Calculated properties

Crystal	Case	Theory	Remark	Core-level Zn 2p binding-energy shift (relative to its element's mean in the defect-free film) [eV]
melt-quenched amorphous InGaZnO4 (quench rate 3 K/ps)	Zn atom (neighbours O at 1.93, 1.94 and 1.97 Å; H at 1.69 Å; nearest metal Zn at 2.79 Å; 1.69 Å from the defect) at an O vacancy holding one H (charge +1; as H on metal; the missing O was bonded to 1 In, 1 Ga and 1 Zn; nearest metals In at 1.7 Å, Ga at 2.1 Å, Zn at 2.2 Å, Zn at 2.8 Å and Ga at 3.0 Å)	HSE06 ΔSCF on r²SCAN geometries	not checked against measurements; a learned potential made the glass; without the cell's charged background, about 0.2 eV higher per unit of positive charge	0.15